Computed values

crystal & space group & functional & bulk modulus B$_{0}$ [GPa] \\
\hline
AlGa2InP3Sb & Pm, monoclinic & r2SCAN & 72 \\